First-principles data

Within r²SCAN, tungsten (W) (#229) (pulled along [111] under a steady isostatic pressure of 8 GPa, otherwise free to deform, stress and strain zeroed after pressurization) is found to have a tensile stress (true) at 15% extension of 37.1 GPa, a tensile stress (true) at 17.5% extension of 40.7 GPa, a tensile stress (true) at 20% extension of 43.8 GPa, a tensile stress (true) at 22.5% extension of 46.0 GPa, a tensile stress (true) at 25% extension of 47.3 GPa and a tensile stress (true) at 27.5% extension of 46.3 GPa.

gallium arsenide (GaAs) (#216) (pulled along [100] under a steady isostatic pressure of 8 GPa, otherwise free to deform, stress and strain zeroed after pressurization) was studied in RPBE, where its tensile stress (true) at 15% extension equals 13.8 GPa, its tensile stress (true) at 17.5% extension equals 15.9 GPa, its tensile stress (true) at 20% extension equals 17.7 GPa, its tensile stress (true) at 22.5% extension equals 18.9 GPa and its tensile stress (true) at 25% extension equals 19.8 GPa.

rhodium (Rh) (#225) (pulled along [100] under a steady isostatic pressure of 4 GPa, otherwise free to deform, stress and strain zeroed after pressurization) was studied in RPBE (remark: past the first instability in r2SCAN), where its tensile stress (true) at 12.5% extension equals 28.3 GPa, its tensile stress (true) at 15% extension equals 30.3 GPa, its tensile stress (true) at 17.5% extension equals 31.6 GPa, its tensile stress (true) at 20% extension equals 32.6 GPa, its tensile stress (true) at 22.5% extension equals 33.6 GPa and its tensile stress (true) at 25% extension equals 34.4 GPa.

NiAl (Pm-3m) (under a constant hydrostatic pressure of 4 GPa, in tension along [100], other stresses relaxed, stress and strain counted from the hydrostatic state) was studied in RPBE (remark: past the first instability in r2SCAN), where its tensile stress (true) at 40% extension equals 30.1 GPa, its tensile stress (true) at 42.5% extension equals 32.6 GPa, its tensile stress (true) at 45% extension equals 34.7 GPa, its tensile stress (true) at 47.5% extension equals 36.5 GPa, its tensile stress (true) at 50% extension equals 38.0 GPa and its tensile stress (true) at 52.5% extension equals 39.1 GPa.

gallium oxide (Ga2O3) (#12) (β-Ga2O3 structure, b < c < a, β = 104°, uniaxial tensile stress along [100]) was studied in RPBE, where its tensile stress (true) at 1% extension equals 1.26 GPa, its tensile stress (true) at 2.5% extension equals 3.00 GPa, its tensile stress (true) at 5% extension equals 5.50 GPa, its tensile stress (true) at 6.2% extension equals 6.43 GPa, its tensile stress (true) at 7.5% extension equals 6.92 GPa and its tensile stress (true) at 8.8% extension equals 6.73 GPa.

AlN (P63mc) (wurtzite structure, under a constant hydrostatic pressure of 4 GPa, in tension along [2-1-10], other stresses relaxed, stress and strain counted from the hydrostatic state) was studied in GGA-PBEsol, where its tensile stress (true) at 1% extension equals 3.12 GPa, its tensile stress (true) at 2.5% extension equals 7.49 GPa, its tensile stress (true) at 5% extension equals 14.0 GPa, its tensile stress (true) at 7.5% extension equals 19.6 GPa, its tensile stress (true) at 10% extension equals 24.4 GPa and its tensile stress (true) at 12.5% extension equals 28.1 GPa.

tantalum nitride (TaN) (#187) (WC-type phase, stretched in the [2-1-10] direction under uniaxial stress conditions) was studied in RPBE, where its tensile stress (true) at 15% extension equals 51.2 GPa, its tensile stress (true) at 17.5% extension equals 54.9 GPa, its tensile stress (true) at 20% extension equals 57.5 GPa, its tensile stress (true) at 22.5% extension equals 58.8 GPa, its tensile stress (true) at 25% extension equals 59.1 GPa and its tensile stress (true) at 27.5% extension equals 58.8 GPa.

molybdenum disilicide (MoSi2) (#139) (C11b phase, tensile loading in the [100] direction with the other stresses relaxed, hydrostatic pressure fixed at 8 GPa, stress and strain measured from the hydrostatically loaded state) was studied in RPBE (remark: past the first instability in r2SCAN), where its tensile stress (true) at 15% extension equals 38.0 GPa, its tensile stress (true) at 16.2% extension equals 37.3 GPa and its tensile stress (true) at 17.5% extension equals 34.8 GPa.

Within GGA-PBEsol, aluminum (Al) (#225) (uniaxial deformation normal to the (111) planes, Poisson effect suppressed) is found to have a tensile stress (true) at 1.2% extension of 1.50 GPa, a tensile stress (true) at 3% extension of 3.45 GPa, a tensile stress (true) at 6% extension of 6.05 GPa, a tensile stress (true) at 9% extension of 8.00 GPa, a tensile stress (true) at 12% extension of 9.43 GPa and a tensile stress (true) at 15% extension of 10.5 GPa.

copper (Cu) (#225) (stretched along [221], otherwise unconstrained) was studied in RPBE, where its tensile stress (true) at 1% extension equals 1.40 GPa, its tensile stress (true) at 2.5% extension equals 3.22 GPa, its tensile stress (true) at 5% extension equals 5.18 GPa, its tensile stress (true) at 6.2% extension equals 5.52 GPa, its tensile stress (true) at 6.9% extension equals 5.56 GPa and its tensile stress (true) at 7.5% extension equals 5.52 GPa.

calcium fluoride (CaF2) (#225) (fluorite structure, uniaxial tension along [111], all other stress components relaxed) was studied in GGA-PBEsol (remark: past the first instability in r2SCAN), where its tensile stress (true) at 12.5% extension equals 5.81 GPa, its tensile stress (true) at 15% extension equals 5.86 GPa and its tensile stress (true) at 17.5% extension equals 5.70 GPa.

molybdenum phosphide (MoP) (#187) (WC-type phase, stretched in the [2-1-10] direction under uniaxial stress conditions) was studied in r²SCAN, where its tensile stress (true) at 15% extension equals 25.0 GPa, its tensile stress (true) at 17.5% extension equals 24.9 GPa, its tensile stress (true) at 20% extension equals 24.7 GPa, its tensile stress (true) at 22.5% extension equals 24.6 GPa and its tensile stress (true) at 25% extension equals 22.2 GPa.

Within RPBE, a periodically ordered alloy containing 1 Ge_Si per 32 Si lattice sites in silicon (Si) (#227) (cell formula Si31Ge, SG I-43m, charge 0, tensile axis [111], other σij = 0) is found to have a tensile stress (true) at 1% extension of 1.70 GPa, a tensile stress (true) at 2.5% extension of 4.15 GPa, a tensile stress (true) at 5% extension of 7.96 GPa, a tensile stress (true) at 7.5% extension of 11.3 GPa, a tensile stress (true) at 10% extension of 14.1 GPa and a tensile stress (true) at 12.5% extension of 16.3 GPa.

Within r²SCAN, a periodically ordered alloy containing 1 Sn_Ge per 2 Ge lattice sites in germanium (Ge) (#227) (cell formula GeSn, SG F-43m, charge 0, tensile axis [111], other σij = 0) is found to have a tensile stress (true) at 15% extension of 10.6 GPa, a tensile stress (true) at 17.5% extension of 10.9 GPa, a tensile stress (true) at 20% extension of 10.8 GPa and a tensile stress (true) at 22.5% extension of 10.6 GPa.

Within r²SCAN, LiTaO3 (R3c) (LiNbO3-type structure, in tension along [10-1-1], other stresses relaxed) is found to have a tensile stress (true) at 10% extension of 10.5 GPa and a tensile stress (true) at 12.5% extension of 9.21 GPa.

lithium niobate (LiNbO3) (#161) (LiNbO3-type phase, stretched in the [10-11] direction under uniaxial stress conditions) was studied in GGA-PBEsol (remark: the structure may change to another form before the highest stress; past the first instability in r2SCAN), where its tensile stress (true) at 10% extension equals 9.76 GPa, its tensile stress (true) at 12.5% extension equals 9.81 GPa, its tensile stress (true) at 15% extension equals 10.6 GPa, its tensile stress (true) at 17.5% extension equals 11.4 GPa, its tensile stress (true) at 17.8% extension equals 11.5 GPa and its tensile stress (true) at 18.1% extension equals 11.6 GPa.

A periodically ordered alloy containing 1 C_P per 8 P lattice sites in indium phosphide (InP) (#216) (cell formula In8P7C, SG F-43m, charge 0, tensile axis [111], other σij = 0) was studied in GGA-PBEsol, where its tensile stress (true) at 1% extension equals 0.93 GPa, its tensile stress (true) at 2.5% extension equals 2.34 GPa, its tensile stress (true) at 5% extension equals 4.70 GPa, its tensile stress (true) at 7.5% extension equals 7.05 GPa, its tensile stress (true) at 10% extension equals 9.27 GPa and its tensile stress (true) at 12.5% extension equals 11.1 GPa.

CdTe (F-43m) (in tension along [111], other stresses relaxed) was studied in r²SCAN, where its tensile stress (true) at 15% extension equals 6.54 GPa, its tensile stress (true) at 15.7% extension equals 6.56 GPa, its tensile stress (true) at 16.2% extension equals 6.55 GPa, its tensile stress (true) at 16.9% extension equals 6.44 GPa and its tensile stress (true) at 17.5% extension equals 6.28 GPa.

silica (SiO2) (#152) (α-quartz type, under purely uniaxial tensile stress along [2-1-13]) was studied in GGA-PBEsol (remark: the indices depend on the axes' setting, which may be turned 180° about c from the usual one), where its tensile stress (true) at 27.5% extension equals 42.5 GPa, its tensile stress (true) at 28.7% extension equals 44.2 GPa and its tensile stress (true) at 29.4% extension equals 44.8 GPa.

hafnium oxide (HfO2) (#14) (baddeleyite cell with a < b < c and β = 100°, uniaxially strained normal to the (001) plane at fixed in-plane lattice parameters) was studied in GGA-PBEsol, where its tensile stress (true) at 1.2% extension equals 3.42 GPa, its tensile stress (true) at 3% extension equals 8.87 GPa, its tensile stress (true) at 4.5% extension equals 13.0 GPa, its tensile stress (true) at 6% extension equals 16.7 GPa, its tensile stress (true) at 7.5% extension equals 19.1 GPa and its tensile stress (true) at 8.2% extension equals 19.3 GPa.

ruthenium (Ru) (#194) (tensile axis [0001], superimposed isotropic tension held at 2 GPa, remaining stresses relaxed, with the hydrostatically expanded crystal as the stress and strain reference) was studied in GGA-PBEsol (remark: past the first instability in r2SCAN), where its tensile stress (true) at 22.5% extension equals 51.9 GPa.

Within RPBE, TiN (Fm-3m) (in tension along [111], other stresses relaxed) is found to have a tensile stress (true) at 15% extension of 53.4 GPa.

gallium nitride (GaN) (#186) (wurtzite, [2-1-10] tension under constant 2 GPa hydrostatic tensile stress, other stress components relaxed, stress and strain relative to the hydrostatic state) was studied in r²SCAN, where its tensile stress (true) at 15% extension equals 31.6 GPa, its tensile stress (true) at 17.5% extension equals 34.3 GPa, its tensile stress (true) at 20% extension equals 36.2 GPa, its tensile stress (true) at 22.5% extension equals 37.6 GPa, its tensile stress (true) at 25% extension equals 38.3 GPa and its tensile stress (true) at 27.5% extension equals 38.3 GPa.

cobalt disilicide (CoSi2) (#225) (fluorite structure, uniaxial tension along [210], all other stress components relaxed) was studied in r²SCAN (remark: past the first instability in r2SCAN), where its tensile stress (true) at 27.5% extension equals 31.3 GPa, its tensile stress (true) at 30% extension equals 32.3 GPa, its tensile stress (true) at 32.5% extension equals 33.0 GPa, its tensile stress (true) at 35% extension equals 33.2 GPa, its tensile stress (true) at 37.5% extension equals 33.0 GPa and its tensile stress (true) at 40% extension equals 32.3 GPa.